Simulation summary

At the HISS + one-dimensional multiphonon theory with HSE06 coupling level, Ag on Zn's site next to a vacancy of O in wurtzite ZnO (P63mc) (net spin 1 μB at charge +2 and 0 μB at charge +1) (remark: such values missed their lab check badly, and real capture can be far faster) shows a hole trapping cross-section at 300 K, direct multiphonon mechanism, trap charge +1 before capture of 1.6e-18 cm².
At the rev-vdW-DF2 level, NH2 adsorbed on C2H5-precovered Ru(0001) with 3.9 C2H5 per nm² (1.02 nm² cell) shows a shortest N–Ru bond length between adsorbate and surface of 2.07 Å and an adsorbate N–H bond length of 1.03 Å.
According to r2SCAN ΔSCF on r2SCAN+rVV10 geometries, a surface Ga atom (bonded to 3 As, and to 2 O of the adsorbate; 2.1 Å below the adsorbate-free surface's top heavy atom) beside reacted O3 (split into O2 (on As and Ga) and O (on As and Ga)) on clean (110)-oriented In0.5Ga0.5As surface (coverage 0.69 per nm²) (remark: its lab check passed, but had no case like this; the alloy is an ordered stand-in; other products may be lower) has a Ga 2p3/2 CLS relative to the substrate component of 0.13 eV, an initial-state term of ΔE_B(Ga 2p3/2) relative to the substrate line of -0.27 eV and a final-state contribution to the Ga 2p3/2 core-level shift relative to the substrate peak of 0.40 eV.
According to RPBE on r2SCAN geometries, the point defect Li_Zr in zirconium silicide (ZrSi2) (#63) (remark: not checked against measurements) has a defect formation energy of dissolved Li, chemical potentials fixed by bulk Li and bulk Zr of 2.29 eV.
According to ωB97X-D3(BJ) (ωB97X-V for some structures), the gas-phase reaction WCl5 + cyclo[OSiH2OSiH2OSiH2OSiH2] → W(OSiH2OSiH2OSiH2OSiH2Cl)Cl4 (second reactant: a molecular model of a siloxane ring of four Si; surface modeled: silica) has a ΔS‡ (298 K, 1 bar, doublet path, vs. separated reactants) of -203.4 J/(mol K) and a zero-point energy correction to the activation enthalpy from separated reactants (doublet pathway) of 3.2 kJ/mol.
At the PBEsol ΔSCF on HSE06 geometries level, a Ge atom (bonded to 1 F at 1.77 Å, 1 O at 1.89 Å and 2 Ge at 2.45 to 2.54 Å; bonded to the added F; 0.1 Å into the amorphous Al2O3 from the interface) at a Ge dangling bond (backed by three Ge) with added F (charge 0; 0.4 Å into the amorphous Al2O3 from the interface) in a stack of Al2O3/Ge(001) interface (remark: atoms' shifts narrowly missed their lab check; one small model of the interface; the defect has rebonded away from its first site; includes this model's interface dipole) shows a BE(Ge 2p) − mean BE(Ge 2p inside defect-free Ge) of 0.46 eV, an initial-state Ge 2p CLS vs. the mean line of the defect-free Ge interior of 0.11 eV and a Ge 2p XPS shift, screening part (ref. average peak position inside defect-free germanium) of 0.35 eV.
According to r2SCAN+rVV10, a shorted capacitor of tetragonal (P4mm) PbZr0.5Ti0.5O3 (001) between Ag(001) electrodes (16 cation planes thick, ending in (Zr,Ti)O2 below and PbO above, ordered alloy, fcc Ag strained to fit the film, single domain, polarized toward the top interface, planes counted from the interface that the polarization points away from) (remark: not checked against measurements) has an average atoms-in-molecules (AIM) charge per cation in cation layer 1 of 2.40 e, an average atoms-in-molecules (AIM) charge per cation in cation layer 2 of 1.41 e, an average atoms-in-molecules (AIM) charge per cation in cation layer 3 of 2.46 e, an average atoms-in-molecules (AIM) charge per cation in cation layer 4 of 1.40 e, an average atoms-in-molecules (AIM) charge per cation in cation layer 5 of 2.46 e and an average atoms-in-molecules (AIM) charge per cation in cation layer 6 of 1.40 e.
According to r²SCAN, Si on Al's site next to Si on Al's site in θ-Al2O3 (C2/m) (in its lowest form at each charge) (remark: the pair may not be bound; not checked against measurements) has a lowest principal value of the defect elastic dipole, q = +2, Fermi energy at the valence-band maximum (expansion positive) of -8.4 eV, an intermediate principal value of the elastic dipole tensor (positive = expansive) for charge state +2, Fermi level at the VBM of -3.7 eV and a highest principal component of the elastic dipole tensor, P_max (charge state +2, Fermi level at the valence band maximum, positive for expansion of the host) of -1.1 eV.
According to binary-encounter-Bethe (BEB) theory on G0W0 levels//ωB97X-D3(BJ), gaseous As(NH2)2 (name: diamidoarsenic) (remark: not checked against measurements) has a total electron impact ionisation cross-section at 8 eV of 0.158 Å², a total electron impact ionisation cross-section at 10 eV of 0.566 Å², a total electron impact ionisation cross-section at 12 eV of 1.22 Å², a total electron impact ionisation cross-section at 15 eV of 2.53 Å², a total electron impact ionisation cross-section at 20 eV of 4.63 Å² and a total electron impact ionisation cross-section at 30 eV of 7.53 Å².
At the HSE06-D3(BJ)//r2SCAN+rVV10 level, the reaction Si-O-H* + SiCl4 → Si-O-SiCl3* + HCl (next cycle's ligand exchange; following O-H* + SiCl4 → O-SiCl3* + HCl and then O-SiCl3* + H2O → O-SiCl2(OH)* + HCl and then O-SiCl2(OH)* + H2O → O-SiCl(OH)2* + HCl and then O-SiCl(OH)2* + H2O → O-Si(OH)3* + HCl; the grafted Si is bonded to one O of the surface) on SiO2(101) (α-cristobalite, 4.9 single silanols/nm²) (1.63 nm² cell) (remark: r2SCAN+rVV10 missed its lab check on barriers; a higher saddle may lie on the way) shows an E_a (from the adsorbed state) of 0.92 eV, a barrier height measured from the separated reactants of 0.38 eV, an activation barrier for the reverse reaction, starting from the adsorbed products of 1.00 eV and a largest energy rise from any state to any later state along the reaction coordinate, including product desorption of 0.92 eV.
At the harmonic transition-state theory on r2SCAN+rVV10//rev-vdW-DF2 level, the reaction RuCl4* + AlCl2* → AlCl3* + RuCl3* on Al/Ru-terminated RuAl(110) (remark: the same calculation in rev-vdW-DF2 missed its lab check on barriers; the energy of spin polarization is rev-vdW-DF2's; close to its periodic image, so may depend on the cell's size; the saddle is only one stage's, and another may be higher; DFT didn't follow the whole path; the slab's lower magnetic state isn't used) shows a common logarithm of the rate constant of the forward reaction in s⁻¹ per site, at 200 °C and unit coverages of 4.4, a common logarithm of the rate constant of the forward reaction in s⁻¹ per site, at 300 °C and unit coverages of 6.0, a common logarithm of the rate constant of the forward reaction in s⁻¹ per site, at 400 °C and unit coverages of 7.1 and a log10(k_rev/s⁻¹) at 300 °C, per site at unit coverages of 7.7.
According to LC-ωPBE-D3(BJ)/SMD//B3LYP-D4, the aqueous cleavage of the Si-O bond of Si(OH)3-OPO(OH)2 (a cluster model of phosphosilicate glass) by HO2⁻ (keeping its O-O bond) (3 further explicit waters, etchant at 1 mol/L, associative path) (remark: this method missed its lab check; the change with temperature is unreliable) has a log10 of the pseudo-first-order Eyring rate constant per bond in s⁻¹ at 80 °C and 1 mol/L etchant of 3.6.
According to HSE06 ΔSCF, a Si atom (bonded to 1 H at 1.47 Å and 3 O at 1.60 to 1.64 Å; bonded to the added H; 1.3 Å into the amorphous SiO2 from the interface) at an O vacancy with added 2 H (charge 0; 0.6 Å into the amorphous HfO2 from the interface) in a stack of a-HfO2 on a-SiO2 (remark: atoms' shifts narrowly missed their lab check; one small model of the interface; includes a wider rearrangement of the stack; the frozen core made Si's shifts 12% too large in test molecules) has a ΔE_B(Si 2p) referenced to the average line position inside the a-SiO2 layer without the defect of -0.21 eV.
At the RPBE level, diffusion of the pair of substitutional Si and a vacancy on Ni sites along the coincidence interface of NiAl(110) with Si-terminated 3C-SiC(111) (matched at 10:14 surface cells, rotated by 10.9°, SiC strained by 1.4% and -0.6%) (remark: the same calculation in r2SCAN missed its lab check; an idealized interface; the defect's lowest form includes an antisite, and might come apart) shows a segregation energy referenced to the identical defect in bulk NiAl (negative values favor segregation) of -1.12 eV.
According to DLPNO-CCSD(T)/CBS//B3LYP-D4 plus ωB97M-V/SMD solvation, the aqueous SiF3-OSiH3 + OH⁻ reaction (Si–O cleavage, SiO2 cluster model) (no further explicit waters, etchant at 1 mol/L, associative path) (remark: this method missed its lab check; the change with temperature is unreliable; with so few waters the barrier may be far off) has a log10 of the pseudo-first-order Eyring rate constant per bond in s⁻¹ at 80 °C and 1 mol/L etchant of -0.6.
At the r²SCAN level, a Si vacancy near the interface of SiO2 on Si0.75Ge0.25(001) strained to Si (7.8 Å into the Si0.75Ge0.25 from interface 1, at a site bonded to 1 Ge + 3 Si) (remark: one site in one model; the same calculation in HSE06 missed its lab check) shows a spacing of the (q/q−1) and (q+1/q) charge transition levels, U_eff = ε(q/q−1) − ε(q+1/q), at q = +1 of 0.23 eV, a spacing of the (q/q−1) and (q+1/q) charge transition levels, U_eff = ε(q/q−1) − ε(q+1/q), at q = 0 of 0.53 eV, a spacing of the (q/q−1) and (q+1/q) charge transition levels, U_eff = ε(q/q−1) − ε(q+1/q), at q = -1 of 0.28 eV and a spacing of the (q/q−1) and (q+1/q) charge transition levels, U_eff = ε(q/q−1) − ε(q+1/q), at q = -2 of 0.50 eV.
At the HSE06 ΔSCF on r2SCAN geometries level, an O atom (neighbours Ga at 1.91 Å (which has 3 O), In at 2.10 Å (5 O), In at 2.20 Å (5 O); 3.1 Å from the defect) at an O vacancy with one H 2.0 Å away (charge -1; as H on metal; the missing O was bonded to 1 In, 1 Ga and 1 Zn; the metals nearest to the vacant site are Zn at 1.6 Å, Ga at 1.7 Å, In at 2.3 Å, Zn at 3.4 Å and In at 3.4 Å) in In-Ga-Zn oxide (amorphous, 5:1:6 metal atomic ratio) (remark: not checked against measurements; a learned potential made the glass; it may ionize in a larger cell; metals trap two of the electrons, and in HSE06 such forms are almost never as stable as charge +1; without the cell's charged background, about 0.2 eV higher per unit of positive charge) shows an O 1s core-level shift (CLS) from the mean O binding energy in the pristine film of -0.68 eV.
According to one-shot HSE06 on r2SCAN+rVV10 orbitals and geometries, a freestanding (101)-oriented Hf0.5Zr0.5O2 thin film 8 cation layers thick, cut from the ferroelectric orthorhombic Pca2_1 phase (polar axis c, Hf and Zr in alternate planes, with 1 HCl taken up on each face per 37 Å² cell) (remark: not checked against measurements; it may have no barrier to the lower form; sensitive to the arrangement of H; only metastable; the k-mesh can miss a band edge) has an ionization energy at the positive polar face of 7.11 eV, an ionization potential (IP) of the negative polar face of 9.05 eV, an electron affinity χ of the positively poled surface of 2.64 eV, an electron affinity of the negative polar surface of 4.57 eV and a calculated band-gap energy (counting any surface states) of 4.47 eV.
At the r²SCAN level, Mg_Al near the a-Al2O3/a-InGaZnO4 interface (0.5 Å into the amorphous Al2O3 from interface 2, at a site bonded to 4 O, Fermi level at the VBM of amorphous InGaZnO4, against hcp Mg and fcc Al) (remark: one site in one model; not converged with the cell's size; not checked against measurements) shows a ΔE_f, charge state 0 of 3.39 eV.
At the ωB97X-D3(BJ) level, the protonolysis channel of the gas-phase HfF4 + HN(CH3)2 reaction leading to Hf(N(CH3)2)F3 + HF shows a d(Hf-F) for the reacting bond of reactant 1 of 1.90 Å, a Mayer bond order (MBO) of the reactive Hf–F bond in the first reactant of 0.98, a Hirshfeld charge of Hf in the first reactant of 1.07 e, a length of the reacting H–N bond in the second reactant of 1.01 Å and a Mayer bond order of the second reactant's reacting hydrogen–nitrogen bond of 0.98.
At the RPBE on r2SCAN geometries level, the point defect La_Al in Os-Al compound OsAl (#221) (rich limits set by the pure elements or spontaneous vacancies, ignoring other compounds) (remark: not checked against measurements) shows a dissolution energy of La from bulk La (Os-rich) of 3.12 eV and a dissolution energy of La from bulk La (Al-rich) of 3.84 eV.
At the r2SCAN+rVV10//rev-vdW-DF2 level, the Mo(N(CH3)2)4* → Mo(N(CH3)2)3* + N(CH3)2* step on O-covered Mo(321) (10.8 O atoms per nm²) (1.67 nm² cell) (remark: the same calculation in rev-vdW-DF2 missed its lab check on clean surfaces' barriers; the layer rearranges into a higher form than its reference, and a lower one may exist; the barrier may be far too high, as the path may not begin at the reactant's lowest pose) shows a forward activation barrier from the adsorbed reactant of 0.61 eV.
According to PBEsol on HSE06 geometries, Si_La-V_La in hexagonal La2O3 (#164) (charge -1, spin 1/2, about C1 symmetry, nucleus: La with 7 O at 2.37 to 3.04 Å, 3.04 Å from the atom with the most spin) (remark: this charge is never the stable one) has a site spin magnetisation (Voronoi-cell integration) of 0.000 electrons.
At the r2SCAN-D4/SMD//B3LYP-D4 level, Si–O bond rupture in Si(OH)3-OH on reaction with H3PO4 in aqueous medium (1 further explicit water, etchant at 1 mol/L, associative path) (remark: this method missed its lab check) shows a Gibbs free energy barrier at 25 °C (largest rise from the reactants or any preceding minimum) of 46.9 kJ/mol and a log10 of the pseudo-first-order Eyring rate constant per bond in s⁻¹ at 25 °C and 1 mol/L etchant of 4.6.
At the rev-vdW-DF2//r2SCAN+rVV10 level, acetylacetone (enol) adsorbed on β-Si3N4(10-10) with 4.5 NH2 and 4.5 NH per nm² (coverage 0.76 per nm², reacted: split into C5H7O2 (unbound) and H (on N), 1 O-H bond opened) (remark: not checked against measurements; other products may be lower) shows an adsorption energy of the reacted state relative to the gas-phase molecule (negative if exothermic) of -0.99 eV.
According to B3LYP-D4/C-PCM, the first transition state in the aqueous oxidation of the Si-P bond of SiH2(OH)-PH2 (a cluster model of phosphorus-doped silicon) by peracetic acid with HF (3 further explicit waters, etchant at 1 mol/L, its parts already together, multistep oxidation; at this point: Si-O forms and H transfer) has a Si–P distance to the leaving group of 2.270 Å, an unsigned wavenumber of the imaginary mode of 315 cm^-1, a length of the partially formed Si-O bond of 2.070 Å and an angle between the incoming and leaving groups at the reaction center of 88 degrees.
According to ωB97M-V/SMD//B3LYP-D4, Si–Si bond cleavage in the silicon cluster model SiF3-SiH3 by HF and H3O⁺ in aqueous solution (3 further explicit waters, etchant at 1 mol/L, its parts already together, associative path) (remark: this method missed its lab check) has a reactant complex (RC) electronic energy relative to infinitely separated reactants of -27.5 kJ/mol, an electronic energy of TS1 (Si–F bond formation and H transfer) relative to the separated reactants of -27.1 kJ/mol, an adduct-intermediate electronic energy measured from the reactants at infinite separation of -42.9 kJ/mol, a TS2 electronic energy relative to the reactant asymptote, Si-Si cleavage with H transfer of 69.2 kJ/mol and a relative electronic energy of the product complex (separated reactants set to zero) of -145.5 kJ/mol.
At the r2SCAN+rVV10 level, the antipolar Pbca phase of Hf0.5Zr0.5O2 with Gd substituted on 12.5% of the cation sites and 3.12% of the O sites vacant for charge compensation (clamped to the polar phase's (001) plane at +2% biaxial strain, in its own lowest orientation, one quasi-random Hf14Zr14Gd4O62 cell) shows a V per cation of 34.88 Å^3 and a mean in-plane stress (tensile positive) of 5.7 GPa.
At the r2SCAN on r2SCAN+rVV10 geometries level, an F atom (bonded to Hf of the surface; accepting an H bond from O) of reacted XeF2 (split into Xe (with no bond to the surface) and 2 × F (on Hf)) on hydroxylated monoclinic HfO2(001), with 7.6 bridging OH per nm² (coverage 0.95 per nm²) (remark: other products may be lower) shows a Bader atomic charge q(F) in the electronic ground state of -0.76 e, a q_Bader(F) with the core hole (hole charge included) of -0.01 e and a ΔN_Bader of the adsorbate (core-hole state minus ground state, overestimates charge transfer) of 0.24.
According to HSE06-D3(BJ)//r2SCAN+rVV10, the reaction GeH4(g) → GeH3* + H* (dissociative adsorption; GeH3 goes to the In rest atom and H to the In adatom) at an adatom and the nearest rest atom (bare In and bare In) on clean InN(0001)-2×2 with In adatoms (1.30 nm² cell) (remark: r2SCAN+rVV10 missed its lab check on barriers; its electronic state is in doubt; the path was followed in a higher electronic state) has a reverse barrier of 1.65 eV.
According to optB86b-vdW on r2SCAN geometries, vacancy-assisted Y migration in titanium carbide (TiC) (#225) (on Ti's site, paired with a vacancy of Ti) (remark: the same calculation in r2SCAN missed its lab check; an upper bound; a lower path may be missing) has a diffusion activation energy at constant vacancy concentration of 4.35 eV.
At the HISS level, interstitial H in the near-interface region of the HfO2/Ga-terminated GaAs(001) system (0.1 Å into the GaAs from interface 2, the lower cation-terminated (001) face of GaAs against HfO2, bonded to 1 O at charge +1, bonded to 1 Ga + 1 Hf at charge -1) (remark: one site in one model; the H stays a proton, with its electrons on the stack's own atoms; the same calculation in HSE06 missed its lab check) shows a spacing of the (q/q−1) and (q+1/q) charge transition levels, U_eff = ε(q/q−1) − ε(q+1/q), at q = 0 of -0.41 eV.